Calculated properties

With DFT-PBEsol, we obtain for the band of the O-H stretch of OH bonded to Si (one mode per cell) at the reacting site after the step O-H* + HfCp2Cl2 → O-Hf(C5H5)2Cl* + HCl on hydroxylated (101) face of α-cristobalite SiO₂ with 4.9 OH nm⁻² present as single silanols (cell area 1.6 nm²) (remark: not checked against measurements; the product may have lower forms) an out-of-plane IR intensity per cell of 6.3 km/mol.

With rev-vdW-DF2, we obtain for the band of the Si-N stretch of NH bonded to Mo and Si (mixed with the Mo-N stretch of NH bonded to Mo and Si; the higher in wavenumber of 2 such; one mode per cell) at the reacting site after the step N-H* + MoO2Cl2 → N-MoO2Cl* + HCl on (NH₂ + H)/Si(100)-(2×1) with one pair on every dimer and all pairs oriented alike along the row (cell area 1.2 nm²) (remark: not checked against measurements; the product may have lower forms) an out-of-plane IR intensity per cell of 19 km/mol.